Formula; System; Functional; Remark; Core-level C 1s binding-energy shift (relative to C bonded to H and 2 C in gaseous SiPh(OMe)3, 1.39 and 1.39 Å from its heavy neighbours) [eV]; Initial-state part of the C 1s shift (relative to C bonded to H and 2 C in gaseous SiPh(OMe)3, 1.39 and 1.39 Å from its heavy neighbours) [eV]; Final-state (screening) part of the C 1s shift (relative to C bonded to H and 2 C in gaseous SiPh(OMe)3, 1.39 and 1.39 Å from its heavy neighbours) [eV]
amorphous SiO2 with 4.1 Si-CH3 per nm²; "C atom (in a molecule with no bond to the surface; bonded to H and 2 C; one of 5 alike) of intact adsorbed SiPh(OMe)3, coverage 0.69 per nm²"; r²SCAN ΔSCF on r²SCAN+rVV10 geometries; "not checked against measurements; one small patch, and a learned potential made the glass"; -1.07; -0.22; -0.85